DFT results

| formula | space group | case | functional | remark | result |
|---|---|---|---|---|---|
| Na4TiO4 | P-1 | neutral Na vacancy (site 1 of 4), 36-atom cell | PBEsol | - | net μ_spin per cell 1 μB; maximum local spin moment 0.162 μB |
| Zn3Mo2O9 | P21/m, No. 11 | Re-for-Zn substitution (site 3 of 3), 1 out of 6 | PBEsol | - | net μ_spin per cell 1 μB |
| Rb6Zn3PTe5 | P-1, No. 2 | two solute atoms far from each other | r²SCAN+D3(BJ) | - | net μ_spin per cell 2 μB; maximum local spin moment 0.461 μB |
| HgC4N2H4Br2 | C2/m, No. 12 | neutral H monovacancy, supercell size: 26 atoms | TASK | - | net μ_spin per cell 0.998 μB; maximum local spin moment 0.480 μB |
| AuPS2 | - | neutral P monovacancy in a sheet, supercell size: 32 atoms | PBEsol | - | net μ_spin per cell 1 μB; maximum local spin moment 0.178 μB |
| BiInMn2O6 | R3, No. 146 | Mg-for-Mn substitution (site 1 of 2), 1 out of 8 | LDA | - | net μ_spin per cell 27 μB; maximum local spin moment 4.224 μB |
| Bi2Ge3O9 | P63/m, No. 176 | Mg-for-Bi substitution, 1 out of 4 | PBEsol | doubtful: the moment doesn't fit the electron count, so bands are partly filled on this k-mesh | net μ_spin per cell 0.527 μB; maximum local spin moment 0.084 μB |
| Mn6ZnGeN2 | P4/mmm | neutral Zn-on-Ge antisite, 40-atom cell | HSE06 | - | net μ_spin per cell 88.22 μB; maximum local spin moment 3.564 μB |
| ordered In0.75Ga0.25Se0.5S0.5 | P3m1, No. 156 | Sn-for-In substitution (site 4 of 6), 1 out of 18 | r²SCAN+D3(BJ) | doubtful | net μ_spin per cell 0.334 μB; maximum local spin moment 0.049 μB |
| β-selenious anhydride | - | Fe-for-Se substitution (site 2 of 2), 1 out of 8 | rVV10 | - | net μ_spin per cell 4 μB; maximum local spin moment 2.727 μB |
| Ti4MnIr | P4/mmm | Ru substituting for Ir, 1 in 4 | PBEsol | doubtful | net μ_spin per cell 0.000 μB |
| wolframite-type magnesium wolframate | P2/c, No. 13 | Mn-for-W substitution, 1 out of 4 | r²SCAN+rVV10 | - | net μ_spin per cell 1 μB; maximum local spin moment 1.261 μB |